Computed values

compound	symmetry	method	remark	spin-spiral wavenumber q (generalised Bloch theorem) [° per nm]
MnVSiO4	Pnma	LDA+U	-	57
MnCrBO4	Pnma	LDA+U	-	0
monoclinic Cu2NaO2	#12	LDA+U	-	272
TbMnO3	Pnma	LDA+U	-	0
orthorhombic manganese orthovanadate	-	LDA+U	-	0
hexagonal CoFeGaO7Sc2	#186	LDA+U	-	728
hexagonal Fe6GaIn7O21	#176	LDA+U	-	272
tetragonal O4TaTi	#109	LDA+U	with a gain too small to trust	324
Fe8Ti3O18	C2/m	LDA+U	-	305